Computed values

## monoclinic NH$_4$LiPO$_3$F (P2$_1$/c)
r²SCAN+rVV10 results
pressure coefficient dω/dp of the highest optical phonon: -2.2 cm-1/GPa
Gruneisen parameter of the highest phonon mode: -0.03
K: 46 GPa